Computed values

Task: estimate the r2SCAN meta-GGA result for Ta4Pt (I4/m, No. 87).
Answer: DOS near E_F (about ±0.2 eV) 0.693 states/eV per atom

Q: What does DFT (PBEsol) give for Co substituting for Ag in NaY2AgSe4 (P2/m) (1 in 4)?
A: The substitution energy E_sub is 1.08 eV.

Task: estimate the PET-OMat-S (machine-learned potential) result for HfZrCN (I-4m2, No. 119).
Answer: Voigt–Reuss–Hill shear modulus 167.0 GPa, aggregate Young's modulus Y (VRH) 406.4 GPa, second-order elastic constant C11 501.4 GPa, second-order elastic constant C12 109.3 GPa, second-order elastic constant C13 105.6 GPa and second-order elastic constant C33 509.1 GPa

Task: estimate the vdW-DF2 result for Cd3MgS2Se2 (C2/m, No. 12) (remark: doubtful: the gap is so narrow that the bands may be crossed or inverted).
Answer: calculated E_g 0.05 eV

Q: What does optB88-vdW give for Sc3AlO (Pm-3m, No. 221)?
A: The DOS near E_F (about ±0.4 eV) is 0.671 states/eV per atom.

Q: What does OFR2 give for Ta6IrRh (Pm-3, No. 200)?
A: The calculated E_g is 0.00 eV.

Task: estimate the SOGGA result for a neutral Zn vacancy (V(Zn)) in MnNi2Zn (Fm-3m, No. 225) (32 atoms per supercell).
Answer: DOS near E_F (about ±0.4 eV) 0.585 states/eV per atom, near-E_F spin polarization -17.39 %, net spin magnetic moment per cell 35.59 Bohr magnetons and max. atomic spin moment m_s 3.423 Bohr magnetons

Q: What does DFT (PBEsol) give for a (0001) surface slab of CoPd (parent-cubic {111} orientation, thickness of about 8 Å, with replacement of the outermost palladium by silver)?
A: The work function is 4.72 eV.

Q: What does B3LYP give for In6TeSe2S12 (I4/m) (remark: doubtful: it includes the strain energy of another functional's geometry)?
A: The mixing enthalpy with respect to I4/m In2TeS4 and I4/m In2SeS4 is 3.484 meV atom⁻¹.

Task: estimate the HSE06 hybrid DFT result for Y5Sc3As7P (R3m, No. 160).
Answer: mixing enthalpy with respect to R-3m Y5Sc3As8 and R-3m Y5Sc3P8 4.850 meV atom⁻¹

Task: estimate the PET-OMat-S (machine-learned potential) result for KNaPuCl6 (Cm, No. 8).
Answer: maximum zone-centre vibrational frequency of the computational cell 281.3 1/cm

Q: What does HISS give for Ti2Sn3S4Se6 (Cm, No. 8)?
A: The calculated lowest direct bandgap is 1.550 eV.